Simulation summary

Task: estimate the HSE06 on r²SCAN geometries result for an O atom (neighbours Zn at 1.92 Å (which has 3 O), In at 2.12 Å (5 O), In at 2.22 Å (5 O), In at 2.33 Å (6 O); 2.38 Å from the defect) at an O vacancy holding two H (charge +1; as two H on metals; the missing O was bonded to 2 In and 2 Zn; nearest metals In at 2.0 Å, In at 2.2 Å, Zn at 2.2 Å, Zn at 2.3 Å and Ga at 3.4 Å) in underdense amorphous InGaZnO₄ of density 5.24 g/cm³ (remark: a learned potential made the glass; this form is never the stable one in HSE06).
Answer: one-third of the trace of the ¹⁷O hyperfine tensor -28.7 MHz, ¹⁷O hyperfine tensor eigenvalue closest to zero -4.2 MHz, intermediate-magnitude principal value of the ¹⁷O hyperfine tensor -4.5 MHz and ¹⁷O hyperfine principal value (largest in magnitude) -77.3 MHz

Q: What does HSE06 on r²SCAN geometries give for an O atom (neighbours Ga at 1.88 Å (which has 3 O), Ga at 1.92 Å (5 O), Ga at 1.93 Å (5 O); 2.9 Å from the defect) at an O vacancy (charge +1; the missing O was bonded to 3 Ga; nearest metals Ga at 1.8 Å, Ga at 1.9 Å, Ga at 2.2 Å, Ga at 3.4 Å and Ga at 3.5 Å) in am-Ga₂O₃ (remark: not checked against measurements; a learned potential made the glass; this form is never the stable one in HSE06)?
A: The one-third of the trace of the ¹⁷O hyperfine tensor is -59.1 MHz, the ¹⁷O hyperfine tensor eigenvalue closest to zero is -45.1 MHz, the intermediate-magnitude principal value of the ¹⁷O hyperfine tensor is -45.6 MHz and the ¹⁷O hyperfine principal value (largest in magnitude) is -86.6 MHz.

Task: estimate the LAK on r²SCAN geometries result for an O atom (neighbours Zn at 1.91 Å (which has 4 O), Zn at 2.00 Å (4 O), In at 2.21 Å (6 O), In at 2.48 Å (7 O); 2.75 Å from the defect) with the most spin in its sphere at interstitial H (charge 0; as H on metal; nearest metals Zn at 1.7 Å, Zn at 1.8 Å, Zn at 2.9 Å, In at 3.1 Å and Zn at 3.2 Å) in amorphous indium zinc oxide with an atomic In:Zn ratio of 1:2 (remark: a learned potential made the glass; this form is never the stable one in HSE06).
Answer: one-third of the trace of the ¹⁷O hyperfine tensor -40.4 MHz, ¹⁷O hyperfine tensor eigenvalue closest to zero -10.7 MHz, intermediate-magnitude principal value of the ¹⁷O hyperfine tensor -11.3 MHz and ¹⁷O hyperfine principal value (largest in magnitude) -99.4 MHz

Q: What does LAK on r²SCAN geometries give for an O atom (neighbours Ga at 1.81 Å (which has 4 O), Ga at 1.84 Å (4 O), In at 2.45 Å (5 O); 2.97 Å from the defect) at an O vacancy (charge +1; the missing O was bonded to 2 In and 2 Ga; nearest metals In at 2.0 Å, In at 2.4 Å, Ga at 2.4 Å, Ga at 2.7 Å and Zn at 3.1 Å) in amorphous phase of In-Ga-Zn-O with 2:3:1 cation stoichiometry (remark: not checked against measurements; a learned potential made the glass; it may ionize in a larger cell; this form is never the stable one in HSE06)?
A: The one-third of the trace of the ¹⁷O hyperfine tensor is -52.6 MHz, the ¹⁷O hyperfine tensor eigenvalue closest to zero is -45.1 MHz, the intermediate-magnitude principal value of the ¹⁷O hyperfine tensor is -45.3 MHz and the ¹⁷O hyperfine principal value (largest in magnitude) is -67.3 MHz.

Q: What does LAK on r²SCAN geometries give for an O atom (neighbours Ga at 1.84 Å (which has 4 O), In at 2.20 Å (5 O), In at 2.54 Å (6 O), In at 2.59 Å (5 O); 2.28 Å from the defect) at an O vacancy (charge +1; the missing O was bonded to 3 In and 1 Ga; nearest metals In at 1.9 Å, In at 2.1 Å, Ga at 2.2 Å, In at 2.7 Å and Ga at 3.3 Å) in amorphous In-Ga oxide (In:Ga = 2:1) (remark: not checked against measurements; a learned potential made the glass; this form is never the stable one in HSE06)?
A: The one-third of the trace of the ¹⁷O hyperfine tensor is -46.7 MHz, the ¹⁷O hyperfine tensor eigenvalue closest to zero is -36.6 MHz, the intermediate-magnitude principal value of the ¹⁷O hyperfine tensor is -36.9 MHz and the ¹⁷O hyperfine principal value (largest in magnitude) is -66.5 MHz.

Q: What does HSE06 on r²SCAN geometries give for an O atom (neighbours Ga at 1.83 Å (which has 3 O), Ga at 1.86 Å (4 O), Zn at 1.98 Å (4 O); 3.03 Å from the defect) at an O vacancy holding two H (charge +1; as H2; the missing O was bonded to 3 Ga; nearest metals Ga at 1.9 Å, Ga at 2.4 Å, Ga at 2.8 Å, Ga at 3.0 Å and Ga at 3.2 Å) in amorphous In-Ga-Zn oxide (In:Ga:Zn = 1:4:1) (remark: not checked against measurements; a learned potential made the glass; this form is never the stable one in HSE06)?
A: The one-third of the trace of the ¹⁷O hyperfine tensor is -58.7 MHz, the ¹⁷O hyperfine tensor eigenvalue closest to zero is -47.4 MHz, the intermediate-magnitude principal value of the ¹⁷O hyperfine tensor is -48.3 MHz and the ¹⁷O hyperfine principal value (largest in magnitude) is -80.4 MHz.

Task: estimate the HSE06 on r²SCAN geometries result for an O atom (neighbours Ga at 1.85 Å (which has 4 O), Zn at 2.02 Å (4 O), Zn at 2.05 Å (4 O), Zn at 2.15 Å (5 O); 2.3 Å from the defect) at interstitial H (charge 0; as H on metal; nearest metals Zn at 1.8 Å, Zn at 1.9 Å, Ga at 2.5 Å, Ga at 3.2 Å and Zn at 3.5 Å) in amorphous gallium zinc oxide with an atomic Ga:Zn ratio of 1:1 (remark: a learned potential made the glass; the structure isn't a minimum in HSE06; this form is never the stable one in HSE06).
Answer: one-third of the trace of the ¹⁷O hyperfine tensor -50.0 MHz, ¹⁷O hyperfine tensor eigenvalue closest to zero -18.0 MHz, intermediate-magnitude principal value of the ¹⁷O hyperfine tensor -18.0 MHz and ¹⁷O hyperfine principal value (largest in magnitude) -115 MHz

Task: estimate the r²SCAN result for an O atom (neighbours Ga at 1.85 Å (which has 3 O), Ga at 1.93 Å (5 O), Zn at 2.10 Å (4 O), Zn at 2.20 Å (4 O); 2.34 Å from the defect) at an O vacancy holding one H (charge 0; as H on metal; the missing O was bonded to 1 Ga and 3 Zn; nearest metals Ga at 1.7 Å, Zn at 2.1 Å, Zn at 2.1 Å, Zn at 2.5 Å and Ga at 3.2 Å) in amorphous gallium zinc oxide with an atomic Ga:Zn ratio of 1:5 (remark: not checked against measurements; a learned potential made the glass; this form is never the stable one in HSE06).
Answer: one-third of the trace of the ¹⁷O hyperfine tensor -57.9 MHz, ¹⁷O hyperfine tensor eigenvalue closest to zero -44.5 MHz, intermediate-magnitude principal value of the ¹⁷O hyperfine tensor -44.8 MHz and ¹⁷O hyperfine principal value (largest in magnitude) -84.4 MHz

Q: What does LAK on r²SCAN geometries give for an O atom (neighbours Ga at 1.85 Å (which has 4 O), Zn at 1.88 Å (4 O), Zn at 1.91 Å (5 O); 5.19 Å from the defect) at an O vacancy holding one H (charge 0; as H on metal; the missing O was bonded to 3 Ga; nearest metals Ga at 1.8 Å, Ga at 1.9 Å, Ga at 2.3 Å, Ga at 2.9 Å and Ga at 3.3 Å) in amorphous Ga-Zn oxide (Ga:Zn = 5:1) (remark: not checked against measurements; a learned potential made the glass; this form is never the stable one in HSE06)?
A: The one-third of the trace of the ¹⁷O hyperfine tensor is -77.0 MHz, the ¹⁷O hyperfine tensor eigenvalue closest to zero is -63.0 MHz, the intermediate-magnitude principal value of the ¹⁷O hyperfine tensor is -63.0 MHz and the ¹⁷O hyperfine principal value (largest in magnitude) is -106 MHz.

Q: What does r²SCAN give for an O atom (neighbours Ga at 1.92 Å (which has 5 O), In at 2.22 Å (6 O), In at 2.32 Å (6 O), In at 2.39 Å (5 O); 2.55 Å from the defect) at interstitial H (charge 0; as H on metal; nearest metals Ga at 1.9 Å, Zn at 2.6 Å, Ga at 2.7 Å, Ga at 2.8 Å and In at 2.9 Å) in amorphous phase of In-Ga-Zn-O with 2:1:1 cation stoichiometry (remark: a learned potential made the glass; this form is never the stable one in HSE06)?
A: The one-third of the trace of the ¹⁷O hyperfine tensor is -9.1 MHz, the ¹⁷O hyperfine tensor eigenvalue closest to zero is -2.7 MHz, the intermediate-magnitude principal value of the ¹⁷O hyperfine tensor is -2.9 MHz and the ¹⁷O hyperfine principal value (largest in magnitude) is -21.7 MHz.

Q: What does r²SCAN give for an O atom (neighbours Zn at 1.99 Å (which has 4 O), Zn at 2.08 Å (5 O), In at 2.17 Å (5 O), Zn at 2.22 Å (4 O); H at 1.99 Å; 1.99 Å from the defect) with the most spin in its sphere at interstitial H (charge 0; as H on metal; nearest metals In at 1.9 Å, Ga at 2.0 Å, Zn at 2.4 Å, In at 3.5 Å and Zn at 3.6 Å) in amorphous phase of In-Ga-Zn-O with 3:1:1 cation stoichiometry (remark: a learned potential made the glass; the structure isn't a minimum in HSE06; this form is never the stable one in HSE06)?
A: The one-third of the trace of the ¹⁷O hyperfine tensor is -65.0 MHz, the ¹⁷O hyperfine tensor eigenvalue closest to zero is -6.0 MHz, the intermediate-magnitude principal value of the ¹⁷O hyperfine tensor is -7.0 MHz and the ¹⁷O hyperfine principal value (largest in magnitude) is -181 MHz.

Q: What does HSE06 on r²SCAN geometries give for an O atom (neighbours Ga at 1.82 Å (which has 3 O), Ga at 1.89 Å (4 O), Zn at 2.03 Å (5 O); 2.74 Å from the defect) at an O vacancy (charge +1; the missing O was bonded to 1 In, 1 Ga and 1 Zn; nearest metals Ga at 1.7 Å, In at 2.1 Å, Zn at 2.4 Å, In at 3.5 Å and In at 3.5 Å) in amorphous In-Ga-Zn oxide (In:Ga:Zn = 1:1:4) (remark: not checked against measurements; a learned potential made the glass; it may ionize in a larger cell; this form is never the stable one in HSE06)?
A: The one-third of the trace of the ¹⁷O hyperfine tensor is -98.0 MHz, the ¹⁷O hyperfine tensor eigenvalue closest to zero is -87.0 MHz, the intermediate-magnitude principal value of the ¹⁷O hyperfine tensor is -88.0 MHz and the ¹⁷O hyperfine principal value (largest in magnitude) is -120 MHz.

Q: What does HSE06 on r²SCAN geometries give for an O atom (neighbours Ga at 1.88 Å (which has 3 O), Ga at 1.89 Å (4 O), Zn at 2.09 Å (4 O); 3.22 Å from the defect) at an O vacancy (charge +1; the missing O was bonded to 2 Ga and 1 Zn; nearest metals Ga at 1.9 Å, Zn at 2.3 Å, Ga at 2.4 Å, Ga at 2.9 Å and Ga at 3.3 Å) in amorphous gallium zinc oxide with an atomic Ga:Zn ratio of 2:1 (remark: not checked against measurements; a learned potential made the glass; this form is never the stable one in HSE06)?
A: The one-third of the trace of the ¹⁷O hyperfine tensor is -29.0 MHz, the ¹⁷O hyperfine tensor eigenvalue closest to zero is -17.9 MHz, the intermediate-magnitude principal value of the ¹⁷O hyperfine tensor is -18.5 MHz and the ¹⁷O hyperfine principal value (largest in magnitude) is -50.6 MHz.

Q: What does LAK on r²SCAN geometries give for an O atom (neighbours Zn at 1.90 Å (which has 4 O), Zn at 1.94 Å (4 O), Zn at 2.06 Å (4 O), In at 2.28 Å (4 O); 3.19 Å from the defect) at an O vacancy holding one H (charge 0; as H on metal; the missing O was bonded to 1 In and 2 Zn; nearest metals In at 1.6 Å, Zn at 2.2 Å, Zn at 2.4 Å, Zn at 3.1 Å and Ga at 3.4 Å) in amorphous phase of In-Ga-Zn-O with 1:1:2 cation stoichiometry (remark: not checked against measurements; a learned potential made the glass; it may ionize in a larger cell; this form is never the stable one in HSE06)?
A: The one-third of the trace of the ¹⁷O hyperfine tensor is -63.9 MHz, the ¹⁷O hyperfine tensor eigenvalue closest to zero is -49.7 MHz, the intermediate-magnitude principal value of the ¹⁷O hyperfine tensor is -49.8 MHz and the ¹⁷O hyperfine principal value (largest in magnitude) is -92.0 MHz.

Q: What does HSE06 on r²SCAN geometries give for an O atom (neighbours Ga at 1.87 Å (which has 4 O), Ga at 1.92 Å (4 O), In at 2.32 Å (6 O); 1.72 Å from the defect) at an O vacancy (charge +1; the missing O was bonded to 3 Ga; nearest metals Ga at 1.8 Å, Ga at 2.0 Å, Ga at 2.5 Å, In at 3.4 Å and Ga at 3.9 Å) in amorphous indium gallium oxide with an atomic In:Ga ratio of 1:1 (remark: not checked against measurements; a learned potential made the glass; it may ionize in a larger cell; this form is never the stable one in HSE06)?
A: The one-third of the trace of the ¹⁷O hyperfine tensor is -101 MHz, the ¹⁷O hyperfine tensor eigenvalue closest to zero is -92.0 MHz, the intermediate-magnitude principal value of the ¹⁷O hyperfine tensor is -93.0 MHz and the ¹⁷O hyperfine principal value (largest in magnitude) is -118 MHz.

Task: estimate the r²SCAN result for an O atom (neighbours Ga at 1.84 Å (which has 4 O), Ga at 1.89 Å (3 O), Zn at 2.02 Å (4 O); 2.66 Å from the defect) at an O vacancy (charge +1; the missing O was bonded to 1 In and 2 Ga; nearest metals Ga at 1.6 Å, Ga at 2.8 Å, In at 2.8 Å, In at 2.9 Å and Zn at 3.2 Å) in amorphous In-Ga-Zn oxide (In:Ga:Zn = 1:2:1) (remark: not checked against measurements; a learned potential made the glass; this form is never the stable one in HSE06).
Answer: one-third of the trace of the ¹⁷O hyperfine tensor -67.5 MHz, ¹⁷O hyperfine tensor eigenvalue closest to zero -55.2 MHz, intermediate-magnitude principal value of the ¹⁷O hyperfine tensor -55.6 MHz and ¹⁷O hyperfine principal value (largest in magnitude) -91.6 MHz

Task: estimate the r²SCAN result for an O atom (neighbours Ga at 1.82 Å (which has 3 O), Ga at 1.93 Å (4 O), Zn at 2.11 Å (4 O); 1.92 Å from the defect) at an O vacancy (charge +1; the missing O was bonded to 3 Ga; nearest metals Ga at 1.7 Å, Ga at 1.8 Å, Ga at 1.9 Å, Zn at 3.5 Å and Zn at 3.5 Å) in amorphous phase of In-Ga-Zn-O with 1:3:2 cation stoichiometry (remark: not checked against measurements; a learned potential made the glass; this form is never the stable one in HSE06).
Answer: one-third of the trace of the ¹⁷O hyperfine tensor -58.6 MHz, ¹⁷O hyperfine tensor eigenvalue closest to zero -41.9 MHz, intermediate-magnitude principal value of the ¹⁷O hyperfine tensor -42.8 MHz and ¹⁷O hyperfine principal value (largest in magnitude) -91.0 MHz

Task: estimate the HSE06 on r²SCAN geometries result for an O atom (neighbours Ga at 2.07 Å (which has 5 O), In at 2.19 Å (5 O), In at 2.24 Å (6 O), In at 2.57 Å (6 O); 1.59 Å from the defect) at an O vacancy (charge +1; the missing O was bonded to 1 In and 2 Ga; nearest metals Ga at 1.7 Å, In at 1.9 Å, Ga at 2.3 Å, In at 2.7 Å and Ga at 3.5 Å) in amorphous indium gallium oxide with an atomic In:Ga ratio of 1:2 (remark: not checked against measurements; a learned potential made the glass; this form is never the stable one in HSE06).
Answer: one-third of the trace of the ¹⁷O hyperfine tensor -111 MHz, ¹⁷O hyperfine tensor eigenvalue closest to zero -97.0 MHz, intermediate-magnitude principal value of the ¹⁷O hyperfine tensor -99.0 MHz and ¹⁷O hyperfine principal value (largest in magnitude) -138 MHz

Q: What does HSE06 on r²SCAN geometries give for an O atom (neighbours In at 2.05 Å (which has 5 O), In at 2.11 Å (4 O), In at 2.16 Å (5 O), Zn at 2.42 Å (4 O); 2.49 Å from the defect) at an O vacancy holding one H (charge 0; as H on metal; the missing O was bonded to 1 In, 1 Ga and 1 Zn; nearest metals Zn at 1.9 Å, Ga at 1.9 Å, In at 2.2 Å, Ga at 3.3 Å and Ga at 3.8 Å) in amorphous phase of In-Ga-Zn-O with 3:2:1 cation stoichiometry (remark: not checked against measurements; a learned potential made the glass; this form is never the stable one in HSE06)?
A: The one-third of the trace of the ¹⁷O hyperfine tensor is -57.9 MHz, the ¹⁷O hyperfine tensor eigenvalue closest to zero is -44.7 MHz, the intermediate-magnitude principal value of the ¹⁷O hyperfine tensor is -44.8 MHz and the ¹⁷O hyperfine principal value (largest in magnitude) is -84.1 MHz.